Computed values

rhombohedral Bi1 Sb1 Se1 Te2 [R$\bar{3}$m] was studied in MACE-MPA-0+D3(BJ) (machine-learned potential), where its C$_{44}$ equals 24.98 GPa and its VRH Poisson's ratio equals 0.281.

Ta at the Ti position in monoclinic Ga2 Ti1 Zr2 [C2/m] (1/7 substitution) was studied in DFT-r2SCAN, where its average DOS within approximately ±0.4 eV of the Fermi level equals 0.863 states/eV per atom.